Calculated properties

Calculations on rhombohedral Sn2CO (space group R-3m, rhombohedral) with DFT (PBE) yield a minimum optical phonon frequency ω_min at the Γ point (imaginary modes negative) of -291.2 cm⁻¹.